{"formula": "Ag7Al", "sg": "I4/mmm, #139", "xc": "HSE", "D(E) averaged from about 0.2 eV below to about 0.2 eV above E_F [states/eV per atom]": 0.234}
{"formula": "Pd5Sn", "sg": "C2/m, #12", "xc": "PET-OMat-S (machine-learned potential)", "lowest zone-center optical phonon frequency (negative if imaginary) [cm^-1]": 96.16}
{"formula": "Hf2ZrSnSe8", "sg": "P2/m", "case": "neutral Li interstitial, 24-atom cell, from the pure elements", "xc": "HSE06+D3(BJ)", "remark": "doubtful: it includes the strain energy of another functional's geometry", "E_f [eV]": -2.38}
{"formula": "Cs2Mn3Te4", "sg": "Ibam, #72", "case": "neutral V_Cs center, 36-atom supercell, elemental reference states", "xc": "AM05", "remark": "not the ground state; doubtful: it includes the strain energy of another functional's geometry", "E_f [eV]": 2.53}
{"formula": "MnSbTe", "sg": "P21/c", "case": "(001) surface, 11.8 Å film", "xc": "r²SCAN", "D(E) averaged from about 0.2 eV below to about 0.2 eV above E_F [states/eV per atom]": 0.617, "near-E_F spin polarization [%]": -21.07, "highest spin magnetic moment among all atomic sites [μ_B]": 3.455}
{"formula": "GaAl5PAs5", "sg": "Pmm2, #25", "case": "neutral Al_As center (site 2 of 5), 24-atom supercell, elemental reference states", "xc": "GGA-PBEsol", "E_f [eV]": 3.05}
{"formula": "Co3NiSi2", "sg": "Pmn21, #31", "case": "neutral Co_Si center (next to 7 Co and 3 Ni), supercell of 24 atoms", "xc": "r²SCAN", "average outward relaxation of the first-neighbor shell around the defect [Å]": 0.014, "displacement d_max of the most displaced host atom [Å]": 0.058}
{"formula": "palmierite-type barium orthovanadate", "case": "Pt_V center, 1 in every 4 substituted", "xc": "GGA-PBEsol", "remark": "doubtful", "calculated maximum bandgap in the neighbourhood of the Fermi energy [eV]": 0.471, "lab value": "undoped Ba3V2O8 (rhombohedral, R-3m): optical gap = 4.0 eV (fundamental absorption boundary, optical absorption)"}
{"formula": "CoTcCl6", "sg": "P-31m, #162", "case": "neutral Tc_Cl center, supercell of 24 atoms", "xc": "r²SCAN+rVV10", "average outward relaxation of the first-neighbor shell around the defect [Å]": -0.370, "displacement d_max of the most displaced host atom [Å]": 0.586}
{"formula": "RbO4Br(100) surface", "sg": "Pnma, #62", "case": "t_film = 9.4 Å", "xc": "HSE", "E_vac − E_CBM [eV]": 2.54}
{"formula": "BaIrGeO6(11-20) surface", "sg": "P312, #149", "case": "t_film = 10.2 Å", "xc": "GGA-PBEsol", "remark": "not the ground state; doubtful: the cell isn't fully relaxed", "net spin moment [Bohr magnetons per atom]": 0.11}
{"formula": "MnPt2Cu6", "sg": "C2/m, #12", "xc": "GGA-PBEsol", "remark": "not the ground state", "D(E) averaged from about 0.2 eV below to about 0.2 eV above E_F [states/eV per atom]": 0.376, "near-E_F spin polarization [%]": -4.75, "VRH shear modulus G [GPa]": 62.80, "Hill-averaged Young's modulus [GPa]": 169.3, "highest spin magnetic moment among all atomic sites [μ_B]": 3.471, "Poisson's ratio (Hill)": 0.347}
{"formula": "ruthenium oxide (RuO2)", "sg": "P42/mnm, #136", "case": "(100) surface plane, t_film = 6.7 Å", "xc": "r²SCAN", "D(E) averaged from about 0.2 eV below to about 0.2 eV above E_F [states/eV per atom]": 0.614}
{"formula": "Fe3Pb2Ge", "sg": "P-6m2, #187", "xc": "PET-OMat-S (machine-learned potential)", "VRH shear modulus G [GPa]": 36.31, "Hill-averaged Young's modulus [GPa]": 92.65, "highest Γ-point phonon frequency of the simulation cell [cm^-1]": 230.7, "mixing energy relative to FeGe and FePb in the P6/mmm structure [meV atom⁻¹]": 28.87, "Poisson's ratio (Hill)": 0.276, "polycrystalline longitudinal sound velocity [km/s]": 3.423}
{"formula": "BaRuIrGe2(100) surface", "sg": "I-4m2, #119", "case": "t_film = 4.3 Å", "xc": "vdW-DF2", "work function Φ [eV]": 3.82}
{"formula": "CsRb3Pd2Se4", "sg": "Cm, #8", "xc": "r²SCAN", "cell volume per atom [Å3/atom]": 30.4}
{"formula": "ScZn2", "sg": "P63/mmc", "case": "(10-10) surface, 9.0 Å film", "xc": "HSE", "D(E) averaged from about 0.2 eV below to about 0.2 eV above E_F [states/eV per atom]": 0.444}
{"formula": "Cs3AuGe4(100) surface", "sg": "Pmmn, #59", "case": "t_film = 17.8 Å", "xc": "HSE", "calculated min. direct gap [eV]": 0.772}
{"formula": "Ca2RhF8", "sg": "C2/m, #12", "xc": "DFT-LDA", "remark": "doubtful: it includes the strain energy of another functional's geometry", "enthalpy of formation [eV per atom]": -3.02}
{"formula": "Zr2MoRh(110) surface", "sg": "Fm-3m, #225", "case": "t_film = 6.9 Å", "xc": "PET-MAD-S 1.6 (machine-learned potential)", "E_surf [J/m2]": 2.41}
{"formula": "Nb3Mo13", "sg": "Pm-3m, #221", "xc": "HISS", "remark": "doubtful", "D(E) averaged from about 0.4 eV below to about 0.4 eV above E_F [states/eV per atom]": 0.335}
{"formula": "calcium dioxide (CaO2)", "sg": "C2/c, #15", "case": "Y_Ca center, with 12.5% yttrium", "xc": "DD-r²SCANH", "remark": "doubtful: the k-mesh, or the interpolation on it, may be too coarse", "calculated occupied-unoccupied gap [eV]": 1.150}
{"formula": "HfPd3Ga2", "sg": "P-3m1, #164", "case": "neutral V_Ga center (next to 3 Ga, 3 Hf and 8 Pd), supercell of 36 atoms", "xc": "r²SCAN", "average outward relaxation of the first-neighbor shell around the defect [Å]": -0.029, "displacement d_max of the most displaced host atom [Å]": 0.278}
{"formula": "YScAgHg3", "sg": "P1", "xc": "GAM", "remark": "doubtful: the cells may differ in a second way, such as a distortion that only some of them made, so their differences needn't come from the stated change", "D(E) averaged from about 0.4 eV below to about 0.4 eV above E_F [states/eV per atom]": 0.580}